First-principles data

| compound | symmetry | theory | remark | result |
|---|---|---|---|---|
| Nb₃SbS₆ | Cm, No. 8 | r2SCAN+rVV10 | - | volume 22.3 Å³ per atom |
| AlCo₆Ge | P4/mmm, No. 123 | r²SCAN | - | density 8.32 g/cm³; energy above competing phases 27 meV/atom; cohesive energy 4.61 eV/atom; states at Fermi level 0.39 per eV per atom |
| Mn₃Cu₂Te₄ | I4̄2m, No. 121 | r2SCAN+rVV10 | with spin-orbit coupling | energy above competing phases 51 meV/atom |
| FeCr3O6 | R3 | r2SCAN+U | - | net moment 0.40 μB per atom |